Simulation summary

[r2SCAN] amorphous In-Ga-Zn-O (In:Ga:Zn = 1:2:1), In atom (neighbours O at 2.14, 2.15, 2.22 and 2.30 Å; nearest metal Zn at 2.96 Å; 2.39 Å from the defect) with the most spin in its sphere at an O vacancy (charge +1; the missing O was bonded to 3 In and 1 Ga; nearest metals In at 2.4 Å, In at 2.4 Å, In at 2.6 Å, Ga at 2.9 Å and Zn at 3.1 Å) (remark: not checked against measurements; a learned potential made the glass; it may ionize in a larger cell; this method's Ga and In couplings were 30 to 70% too small in two measured radicals; the isotropic part lacks core polarization; this form is never the stable one in HSE06): ¹¹⁵In hyperfine tensor average (A_xx + A_yy + A_zz)/3 = 5240 MHz, principal ¹¹⁵In hyperfine coupling constant of least magnitude = 5197 MHz, ¹¹⁵In A-tensor principal value (middle by absolute value) = 5208 MHz, largest-magnitude principal value of the ¹¹⁵In hyperfine tensor = 5316 MHz
[RPBE//rev-vdW-DF2] C2H6(ads) → C2H5(ads) + H(ads) on the Mo(110) surface (remark: not checked against measurements): ΔE of reaction with adsorbates at infinite separation = -0.30 eV
[rev-vdW-DF2//r²SCAN+rVV10] hydroxylated rutile SnO2(110), with 4.7 terminal OH and 4.7 bridging OH per nm², after replacing 9.3 OH per nm² by F, reaction OH(surface) + HF(g) → F(surface) + H2O(g), 1.29 nm² cell (remark: not checked against measurements; sensitive to the slab's thickness): mean ΔE_rxn from zero up to this coverage = 0.04 eV, mean energy change of the reaction on going from 7.0 nm⁻² to this coverage = 0.29 eV
[ωB97X-D3(BJ)] gaseous CuCp(CNMe), name: (cyclopentadienyl)(methyl isocyanide)copper: q_Hirshfeld(Cu) = 0.34 e, Cp ligand charge (Hirshfeld) = -0.43 e, Hirshfeld charge on the methyl isocyanide ligand = 0.09 e
[HSE06] monoclinic HfO2 (P21/c), Co on Hf's site, charge -1, spin 2, about C1 symmetry, nucleus: Co with 5 O at 1.92 to 2.26 Å, part of the defect and with the most spin (remark: not checked against measurements; the sign means little, as η is near 1): quadrupolar coupling constant C_Q of ⁵⁹Co = 184 MHz, EFG asymmetry (V_xx − V_yy)/V_zz = 0.97
[ωB97M-V//ωB97X-D3(BJ)] gaseous SnMe3(NCO), name: (isocyanato)trimethyltin: ΔE for cation relaxation from the neutral equilibrium structure = -0.61 eV
[HSE06] monoclinic (P21/c) Hf0.5Zr0.5O2 with Lu on 12.5% of the cation sites and Ta on 12.5% of the cation sites, stress-free, one quasi-random Hf12Zr12Lu4Ta4O64 cell: ε_r^S (static, mean) = 18.7, smallest eigenvalue of the static ε_r tensor at zero strain change = 15.5, intermediate principal value of the clamped static dielectric tensor = 19.3, highest principal static k value at fixed strain = 21.2
[r²SCAN+rVV10//rev-vdW-DF2] PF(ads) on Ir(111) (remark: the same calculation in rev-vdW-DF2 missed its lab check): formation energy referenced to gas-phase HF, PH3 and H2 = -3.06 eV
[scalar-relativistic ωB97M-V] isolated neutral Mn–Cu atom pair, collision treated classically, repulsive wall only, lowest state found, as a function of relative translational energy (remark: not checked against measurements): σ_MT(E = 100 eV) = 3.29 Å², σ_MT(E = 300 eV) = 1.99 Å², σ_MT(E = 1000 eV) = 1.06 Å², σ_MT(E = 3000 eV) = 0.560 Å²
[binary-encounter-Bethe (BEB) theory on Hartree-Fock orbitals with an ωB97M-V threshold] gaseous V(OH)4, name: tetrahydroxovanadium (remark: not checked against measurements; its ionization threshold is unsure; Hartree-Fock's electronic state may differ from DFT's): σ_ion (total, electron impact, 70 eV) = 9.49 Å², σ_ion (total, electron impact, 100 eV) = 9.88 Å², σ_ion (total, electron impact, 200 eV) = 8.69 Å², σ_ion (total, electron impact, 500 eV) = 5.55 Å², σ_ion (total, electron impact, 1000 eV) = 3.48 Å²
[HSE06 on r²SCAN geometries] amorphous Ga-Zn-O with Ga:Zn = 1:1, O atom (bonded to 2 Ga and 1 Zn; 3.99 Å from the defect) at interstitial H (charge -1; as a hydroxyl; nearest metals Ga at 2.4 Å, Ga at 2.5 Å, Zn at 2.5 Å, Ga at 2.7 Å and Ga at 2.9 Å) (remark: such values missed their lab check; a learned potential made the glass; metals trap two of the electrons, and in HSE06 such forms are almost never as stable as charge +1; includes a lasting rearrangement of the glass): ¹⁷O quadrupolar coupling constant C_Q = 5.82 MHz
[PBEsol ΔSCF on r²SCAN+rVV10 geometries] TMS-functionalized α-cristobalite SiO2(101) with 2.4 O-TMS and 2.4 OH per nm², surface C atom (bonded to 3 H, and to O of the adsorbate; 0.2 Å below the adsorbate-free surface's top heavy atom) beside reacted O3 (turned into CH3O3 (with CH3 from the slab, on Si)), coverage = 0.61/nm2 (remark: its lab check passed, but had no case like this; one of several forms of this termination; other products may be lower): binding energy E_b of the carbon 1s level with respect to the vacuum level of the surface without adsorbates (calibrated to one measured line) = 291.21 eV
[HSEsol] Si2N2O (Cmc21), B on Si's site next to interstitial H, in its lowest form at each charge (remark: not checked against measurements): trace of the relaxation volume tensor for q = +1, E_F at the VBM = -12.8 Å3, relaxation volume ΔV_rel of the +1 charge state, Fermi energy at the conduction band edge = -3.4 Å3
[r²SCAN+rVV10] wurtzite-type Al0.75Sc0.25N with indium substituted on 2.08% of the cation sites, zero stress, single Al35Sc12InN48 SQS, lowest-energy unconstrained switching path found, 48 f.u. reversed: volume per cation at the transition state = 22.89 Å3, lattice parameter ratio c/a of the transition-state structure = 1.538, calculated E_g (at the transition state) = 3.36 eV
[r2SCAN] interstitial O in amorphous InGaZnO4 of low density (4.75 g/cm³), charge -2, as an oxide ion, with O bonded to Ga at 1.85 Å, Ga at 2.10 Å, In at 2.13 Å (remark: a learned potential made the glass): harmonic wavenumber of the highest localised defect vibration (host immobilised) = 596 cm^-1, Bader partial charge on that oxygen = -1.29 e
[r²SCAN on r²SCAN+rVV10 geometries] dimerized Si(100) (2×1) with a monolayer of F, one on each dimer atom, O atom (in C2H4O2; bonded to H and C) of reacted acetic acid (inserted into a surface Si-Si bond), coverage = 0.85/nm2 (remark: other products may be lower): ground-state q_Bader(O) = -1.20 e, final-state Bader charge of O, including the core-hole charge = -0.74 e, adsorbate's uptake of Bader electrons in response to core ionisation (overstates the charge transfer) = 0.23